transition-state theory on rev-vdW-DF2//r2SCAN+rVV10 run on bare Cu(111) slab, reaction [C4H9S]* + Zr(NMe2)4 → NMe2* + [C4H9S]Zr(NMe2)3 (Zr(NMe2)4 = tetrakis(dimethylamido)zirconium) at a full inhibitor layer of butanethiol (bound by BuSH → C4H9S* + ½ H2; 6.1 per nm²), less one molecule per cell,, at a gas pressure of 10 Pa, in a 1.48 nm² simulation cell (remark: not checked against measurements; a higher saddle may lie on the way; a surface atom is drawn up, over an unknown barrier; an inhibitor lifts off the surface, over an unknown barrier; from a constrained structure, not a true saddle; the separated products may be too high; the true top may be higher; with estimated vibrations) finished: log10 of the net rate per site in s⁻¹, ignoring competing reactions (150 °C) = -29.6, log10 of the net rate per site in s⁻¹, ignoring competing reactions (250 °C) = -24.8, log10 of the net rate per site in s⁻¹, ignoring competing reactions (350 °C) = -21.5
B2GP-PLYP-D3(BJ)//ωB97X-D3(BJ) run on gas-phase dissociative ionization e⁻ + MoCl5(OMe2) → MoCl5 + Me2O⁺ + 2 e⁻ (remark: not checked against measurements) finished: thermochemical threshold energy at 0 K = 10.55 eV
r2SCAN+rVV10 run on HfBr4 adsorbed on diamond(100)-(2×1) with one H on each dimer atom, adsorbed as the whole molecule, 0.99 per square nanometre (remark: not checked against measurements) finished: adsorption energy (negative if bound) = -0.45 eV
harmonic transition-state theory on r2SCAN+rVV10//rev-vdW-DF2 run on splitting of surface-bound Al(C2H5)(acac) into Al(C2H5) and acac adsorbates on the Al3Sc(111) surface terminated by aluminum and scandium, acac: acetylacetonate (remark: the same calculation in rev-vdW-DF2 missed its lab check on barriers; the saddle has no imaginary mode on a rigid slab) finished: log10 of the forward rate constant in s⁻¹ (200 °C) = 7.5, log10 of the forward rate constant in s⁻¹ (300 °C) = 8.5, log10 of the forward rate constant in s⁻¹ (400 °C) = 9.2, log10 of the backward rate constant in s⁻¹ (300 °C, per site at unit coverages) = 7.9